{"formula": "Hf2NbSn", "sg": "#63", "xc": "HISS", "density of states within about 0.2 eV of the Fermi level [states/eV per atom]": 0.585}
{"formula": "ordered Na0.5Li0.5TaS2", "sg": "#164", "xc": "rVV10", "lowest optical phonon at the zone centre (negative if imaginary) [cm⁻¹]": 43.68}
{"formula": "HfVNb2N2", "sg": "#38", "xc": "HSE06", "calculated band gap [eV]": 0.0}
{"formula": "Nb5Se4", "sg": "#87", "xc": "PBEsol", "energy of formation [eV/atom]": -0.8}
{"formula": "C14H12O8S4", "sg": "#2", "case": "at 4.5 GPa", "xc": "r²SCAN+D4", "mean electron mass [m_e]": 4.11}
{"formula": "Co2Pt3Ni2", "sg": "I4mm", "case": "+2.4% uniaxial strain along [110]", "xc": "SOGGA", "density of states within about 0.2 eV of the Fermi level [states/eV per atom]": 1.209, "spin polarisation near the Fermi level [%]": -61.94, "largest spin moment on one atom [μB]": 1.963}
{"formula": "WTe3Se8", "sg": "#166", "xc": "rev-vdW-DF2", "remark": "doubtful: the average over energy may be far from the value at the Fermi level itself, and can even change the other way", "density of states within about 0.4 eV of the Fermi level [states/eV per atom]": 0.388}
{"formula": "K2CaPbBr6", "sg": "#225", "xc": "HSE06", "onset of strong absorption (10 per μm) [eV]": 4.877, "reflectance at 589 nm [%]": 8.061, "refractive index at 589 nm": 1.793, "extinction coefficient at 589 nm": 0.000, "refractive index at 193 nm": 1.980, "extinction coefficient at 193 nm": 0.562}
{"formula": "W2Pd2AgAu", "sg": "#74", "xc": "r²SCAN", "volume [Å³/atom]": 16}
{"formula": "Ta4Co7Ag", "sg": "#166", "case": "-3% uniaxial strain along [1-100], other dimensions held", "xc": "HSE06", "density of states within about 0.4 eV of the Fermi level [states/eV per atom]": 0.522, "spin polarisation near the Fermi level [%]": 13.48, "largest spin moment on one atom [μB]": 2.086}
{"formula": "Y2CoRu2", "sg": "#71", "xc": "PBEsol", "lowest optical phonon at the zone centre (negative if imaginary) [cm⁻¹]": 76.94}
{"formula": "zirconium dialuminide (ZrAl2)", "sg": "#180", "xc": "r²SCAN+SOC", "energy of formation [eV/atom]": -0.1, "lab value": "ZrAl2 (P63/mmc): formation enthalpy = -40.8 kcal/mol (298 K)"}
{"formula": "ordered Hf1.5Zr0.5CS", "sg": "#187", "case": "P-6m2 order with 20% unlike pairs", "xc": "r²SCAN-L", "remark": "doubtful: it includes the strain energy of another functional's geometry", "energy of formation [eV/atom]": -1.5}
{"formula": "C2CuN2Se2", "sg": "#12", "xc": "r²SCAN", "net moment [μB/atom]": 0.1}
{"formula": "ZrTa5Si4", "sg": "#83", "xc": "optPBE-vdW", "calculated band gap [eV]": 0.0}
{"formula": "WMo2Se4Te2", "sg": "P3m1", "case": "+1.2% uniaxial strain along [11-20]", "xc": "HSE06+D3", "calculated smallest direct gap [eV]": 1.051, "hole mass (harmonic mean over directions) [m_e]": 0.661, "energy relative to the unstrained cell [meV/atom]": 1.581, "uniaxial stress, positive in tension [GPa]": 1.943}
{"formula": "TaCuSi", "sg": "#194", "case": "on the lattice of HfCuSi", "xc": "PBEsol", "elastic constant C33 [GPa]": 150.9, "elastic constant C44 [GPa]": 89.57, "Poisson's ratio (Hill average)": 0.312, "longitudinal speed of sound in a polycrystal [km/s]": 4.704, "transverse speed of sound in a polycrystal [km/s]": 2.459, "elastic Debye temperature [K]": 332.0}
{"formula": "KAuCdTe2", "sg": "#13", "xc": "AM05", "hole mass (harmonic mean over directions) [m_e]": 0.594}
{"formula": "LaCuAl4Ge2", "sg": "#166", "xc": "PET-OMat-S (machine-learned potential)", "energy of formation [eV/atom]": -0.4}
{"formula": "Pb4SbAsBr2", "sg": "#119", "case": "+1.5% biaxial strain in the (001) plane", "xc": "WC", "volume [Å³/atom]": 32}
{"formula": "CrSCl", "sg": "Pmmn", "xc": "rev-vdW-DF2", "volume [Å³/atom]": 20}
{"formula": "CaB4O7", "sg": "Cmcm", "case": "+3.6% biaxial strain in the (001) plane", "xc": "SevenNet-0 (machine-learned potential)", "energy relative to the unstrained cell [meV/atom]": 20.44, "mean in-plane stress, positive in tension [GPa]": 8.431}
{"formula": "ReSnTeS2Se", "sg": "#8", "case": "+3% biaxial strain in the (010) plane", "xc": "PBEsol", "density of states within about 0.4 eV of the Fermi level [states/eV per atom]": 0.425, "energy relative to the unstrained cell [meV/atom]": 9.833, "mean in-plane stress, positive in tension [GPa]": 2.123}
{"formula": "Ti6Ga2C", "sg": "#123", "xc": "PET-OMat-S (machine-learned potential)", "lowest optical phonon at the zone centre (negative if imaginary) [cm⁻¹]": 132.3}